{"compound": "InGaAlSb3", "space_group": "No. 8", "method": "r2SCANh+SOC", "energy of mixing from Ga2AlSb3 and In2AlSb3 in the Cm structure [meV/atom]": 5.282}